Simulation summary

PBEsol+D3(BJ) run on InCuBr₄ in C2/m, monoclinic (remark: doubtful) finished: mean electron effective mass = 0.33 electron masses
LDA run on C₁₄H₁₈Br₂At₂N₂ in P1̄, triclinic (remark: doubtful) finished: mean electron effective mass = 3.76 electron masses
r2SCAN+D3(BJ) run on C₈H₁₆N₂O₈S₂ in P1̄, triclinic, uniaxial strain ∥ [001]: -1% (remark: doubtful) finished: mean electron effective mass = 3.99 electron masses
HISS run on As₃SeS₂Cl₃ in P1, triclinic, P1 configuration, 53% heteroatomic pairs finished: mean electron effective mass = 0.46 electron masses
r2SCAN+D4 run on 3R-Lu₂CCl₂, P = 3 GPa finished: mean electron effective mass = 0.50 electron masses
rVV10 run on C₁₈H₁₆N₄O₂ in P1̄, triclinic (remark: doubtful) finished: mean electron effective mass = 4.77 electron masses
r2SCAN run on ilmenite-type ZnTiO3 in R-3, +2% biaxial strain in the (0001) plane finished: mean electron effective mass = 3.11 electron masses
r2SCAN run on La₂LiO₃H in Immm, orthorhombic, [100], [010] shear strain component = +1.5% finished: mean electron effective mass = 0.67 electron masses
HSE06 run on ordered In₀.₅Sc₀.₅N in P3̄m1, trigonal, at the lattice parameters of GaScN₂ finished: mean electron effective mass = 0.27 electron masses
PBEsol run on 2H delafossite AlCuO₂, uniaxial strain ∥ [112̄0]: +1.6% finished: mean electron effective mass = 0.67 electron masses
PBEsol run on Li₂GeSe₃ in Imm2, orthorhombic finished: mean electron effective mass = 0.33 electron masses
HSE06+D3 run on C₇H₃F₂As in P2₁/m, monoclinic finished: mean electron effective mass = 2.93 electron masses
PBEsol run on Ti₂Zr₂CaSr₂BaO₁₂ in R3m, rhombohedral finished: mean electron effective mass = 0.90 electron masses
HLE17 run on AuNa₂K₃O₂Te in P4̄m2, tetragonal, under biaxial strain of -2% in the (001) plane finished: mean electron effective mass = 0.68 electron masses
r2SCAN+D3(BJ) run on beta-TeO₂, uniaxial strain ∥ [001]: -1.6% finished: mean electron effective mass = 0.51 electron masses
r2SCAN+rVV10 run on RaPtCl6 in R-3m (remark: doubtful) finished: mean electron effective mass = 0.60 electron masses